{"compound": "amorphous InGaZnO4 of low density (5.53 g/cm³)", "system": "Ga atom (bonded to 4 O; 2.26 Å from the defect) at interstitial H (charge -1; as a hydroxyl; nearest metals Ga at 2.3 Å, Zn at 2.4 Å, Zn at 2.7 Å, Ga at 2.8 Å and In at 2.9 Å)", "method": "r²SCAN", "remark": "not checked against measurements; a learned potential made the glass; metals trap two of the electrons, and in HSE06 such forms are almost never as stable as charge +1; without the cell's charged background, about 0.2 eV higher per unit of positive charge; with the core hole its sign may differ", "initial-state Ga 1s binding-energy shift (relative to its element's mean in the defect-free film) [eV]": 0.04, "initial-state Ga 1s binding-energy shift (relative to the same atom without the defect) [eV]": 0.23}